DFT results

When half-Heusler ZrCoBi is calculated with r2SCAN meta-GGA, the conduction-band effective mass is 1.55 m_0. We ran DFT-LDA on cubic CaZrO3 and found that its conduction-band effective mass is 0.49 m_0. When GeBi2P2I2 (space group R-3m) (lattice fixed to that of GeBi2As2I2) is calculated with rev-vdW-DF2 (remark: doubtful: the gap is so narrow that the bands may be inverted), the conduction-band effective mass is 0.21 m_0. We ran WC on MgZnSeTe (space group Pmm2) (+1.5% biaxial strain in the (001) plane, other dimensions held) and found that its conduction-band effective mass is 0.12 m_0. When InSc2BN4 (space group P3m1) is calculated with r2SCAN meta-GGA, the conduction-band effective mass is 0.29 m_0. We ran GLLB-SC on ordered Hf0.75Zr0.25O2 (space group P-42m) (uniaxial strain ε = -1% along [001]) and found that its conduction-band effective mass is 1.15 m_0. We ran r2SCAN meta-GGA on GaP (uniaxial strain ε = +2% along [110]) and found that its conduction-band effective mass is 0.33 m_0. As measured, unstrained GaP (F-43m) has an electron mass of 0.35 m_e (298 K). We ran DFT-LDA on ordered RbCl0.5Br0.5 (space group P4mm) and found that its conduction-band effective mass is 0.32 m_0.